[r2SCAN] Mg5ZnO6 in Cmmm, orthorhombic, neutral Mg vacancy (V_Mg) (site 3 of 3), 24-atom host supercell, chemical potentials taken from the elemental phases: E_form = 8.40 eV